crystal  case  functional  remark  result
Zr substituting for Si near the interface of orthorhombic-phase Hf<sub>0.5</sub>Zr<sub>0.5</sub>O<sub>2</sub>(100) on amorphous SiO<sub>2</sub>  site in the amorphous SiO<sub>2</sub> film, 1.1 Å off interface 1, CN = 4 (O)  HISS  one site in one model; a metastable level in HSE06; the same calculation in HSE06 missed its lab check  trap energy above the o-Hf<sub>0.5</sub>Zr<sub>0.5</sub>O<sub>2</sub> valence band maximum, +1/0 transition 1.29 eV
V_O–N complex near the o-Hf<sub>0.5</sub>Zr<sub>0.5</sub>O<sub>2</sub>(100)/a-Al<sub>2</sub>O<sub>3</sub> interface  within non-crystalline Al<sub>2</sub>O<sub>3</sub>, 0.7 Å from interface no. 1  HSE  one site in one model; the defect moves or rebonds away from this site; includes a wider rearrangement of the stack; this method missed its lab check  trap energy above the o-Hf<sub>0.5</sub>Zr<sub>0.5</sub>O<sub>2</sub> valence band maximum, +2/+1 transition 1.87 eV; trap energy above the o-Hf<sub>0.5</sub>Zr<sub>0.5</sub>O<sub>2</sub> valence band maximum, +1/-1 transition 2.69 eV